Simulation summary

* Hg2CdS3 (mercury cadmium sulfide) in Cc, #9: r2SCAN+rVV10 with the gap of HSE06, with independent particles highest principal refractive index at 1550 nm 2.87